Simulation summary

HSE06 hybrid DFT predicts that tetragonal ordered Sc₀.₅Al₀.₅N [No. 123] ([100], [001] shear strain component = +1.5%) has a calculated direct gap Eg,dir of 1.800 eV.